[r²SCAN] KMgH2F [P4/mmm, #123]: principal EFG component Vzz at the K site = 0.197 ×10²¹ V/m², EFG asymmetry parameter η at the K site = 0.00, K NQCC (absolute value) = 0.288 MHz, highest ν_NQR(K) = 0.144 MHz, principal EFG component Vzz at the Mg site = 0.063 ×10²¹ V/m², EFG asymmetry parameter η at the Mg site = 0.00